compound & space group & system & method & result \\
\hline
rhombohedral Tl6WO12 & R-3, rhombohedral & fixed Sc6WO12 cell & r²SCAN & mean distance to the nearest neighbour 1.980 Å; mean distance from the Tl site to its 6 nearest neighbours 2.170 Å \\
trigonal Y2O2Se & P-3m1, trigonal & (0001) biaxial strain, ε_∥ = +3.6%, ε_⊥ = 0 & r²SCAN & mean distance to the nearest neighbour 2.406 Å; shortest distance from O to its first shell of neighbours 2.246 Å; longest distance from O to its first shell of neighbours 2.359 Å \\
tetragonal Cu2InGaS4 & I-4, tetragonal & fixed Cu2InGaSe4 cell & r²SCAN & mean distance to the nearest neighbour 2.222 Å; mean distance from the S site to its 3 nearest neighbours 2.352 Å \\
cubic Rb2AuBr & Fm-3m, cubic & fixed Cs2AuBr cell & GGA-PBEsol & mean distance to the nearest neighbour 3.655 Å; mean distance from the Rb site to its 8 nearest neighbours 3.655 Å \\
tetragonal Ru2Al3 & I4/mmm, tetragonal & (110) biaxial strain, ε_∥ = -4.5%, ε_⊥ = 0 & r²SCAN & mean distance to the nearest neighbour 2.437 Å; shortest distance from Ru to its first shell of neighbours 2.413 Å; longest distance from Ru to its first shell of neighbours 3.010 Å \\
trigonal Mo3S5Te & P31m, trigonal & fixed Hf3S5Te cell & r2SCAN+rVV10 & mean distance to the nearest neighbour 2.392 Å; mean distance from the Mo site to its 6 nearest neighbours 2.576 Å \\
hexagonal K2NaBi & P6_3/mmc, hexagonal & (0001) biaxial strain, ε_∥ = -3%, ε_⊥ = 0 & HSE & mean distance to the nearest neighbour 3.449 Å; shortest distance from K to its first shell of neighbours 3.690 Å; longest distance from K to its first shell of neighbours 3.768 Å \\
Ca3AuN & Pm-3m & +2.4% uniaxial strain along [001], other dimensions held & r²SCAN & mean distance to the nearest neighbour 2.614 Å; shortest distance from Ca to its first shell of neighbours 2.403 Å; longest distance from Ca to its first shell of neighbours 2.461 Å \\
Y2Ni2Ga & Immm & +1.5% biaxial strain in the (001) plane, other dimensions held & r²SCAN & mean distance to the nearest neighbour 2.656 Å; shortest distance from Ni to its first shell of neighbours 2.500 Å; longest distance from Ni to its first shell of neighbours 2.974 Å \\
In5Al2As7 & R3m & on the lattice of In5Al2P7 & r²SCAN & mean distance to the nearest neighbour 2.475 Å; mean distance from the As site to its 4 nearest neighbours 2.506 Å \\
rhombohedral TaZrCrMo3 & R3m, rhombohedral & fixed HfZrCrMo3 cell & r²SCAN & mean distance to the nearest neighbour 2.761 Å; mean distance from the Ta site to its 16 nearest neighbours 3.126 Å \\
SnHfO3 & R3m & -4.5% biaxial strain in the (0001) plane, other dimensions held & r²SCAN & mean distance to the nearest neighbour 2.015 Å; shortest distance from Sn to its first shell of neighbours 2.215 Å; longest distance from Sn to its first shell of neighbours 2.215 Å \\
orthorhombic ZrGeO4 & Cmmm, orthorhombic & ε = -2.25% along [100], all other strain components zero & r²SCAN & mean distance to the nearest neighbour 1.914 Å; shortest distance from O to its first shell of neighbours 1.838 Å; longest distance from O to its first shell of neighbours 2.116 Å \\
tetragonal CaZn3In & I4mm, tetragonal & fixed BaZn3In cell & GGA-PBEsol & mean distance to the nearest neighbour 2.763 Å; mean distance from the Ca site to its 18 nearest neighbours 3.595 Å \\
tetragonal SrPtGe3 & I4mm, tetragonal & fixed SrNiGe3 cell & r²SCAN & mean distance to the nearest neighbour 2.596 Å; mean distance from the Pt site to its 5 nearest neighbours 2.449 Å \\
NiAs-type TiS & - & [11-20], [1-100] shear strain component = +1.5% & r²SCAN & mean distance to the nearest neighbour 2.472 Å; shortest distance from S to its first shell of neighbours 2.472 Å; longest distance from S to its first shell of neighbours 2.481 Å \\